Within DD-r²SCAN, a nearest-neighbor V_O–Nb_Hf pair in monoclinic hafnium oxide [P21/c, #14] (O site with Hf coordination number 3 and average bond distance 2.08 Å, supercell moment 1 μB for charge -2, 2 μB for charge -3, metastable atomic arrangement for charge -2) (remark: a lower electronic state was found; the spin is unsure; the host also self-traps holes; such values missed their lab check) is found to have a FWHM at 0 K of the luminescence from hole capture by a centre of charge -3 of 0.43 eV.
The Y_Si defect in silicon (Si) (spin state with total moment 0 μB for defect charge +1 and 1 μB for defect charge 0) was studied in DD-r²SCAN (remark: such values missed their lab check), where its 0 K emission peak width (FWHM) for capture of a CBM electron by the +1 charge state equals 0.03 eV.
The Ag_Si defect in 4H-silicon carbide (at the h site of Si, total magnetic moment 3 μ_B for q = 0 and 2 μ_B for q = -1) was studied in r2SCAN (remark: the spin is unsure; such values missed their lab check), where its 0 K emission peak width (FWHM) for capture of a CBM electron by the 0 charge state equals 0.32 eV and its FWHM at 0 K of the luminescence from hole capture by a centre of charge -1 equals 0.32 eV.